r²SCAN+rVV10 predicts that an In atom (bonded to 3 I) of gaseous indium triiodide (InI3) (isolated molecule) has a r(In-I) of 2.64 Å.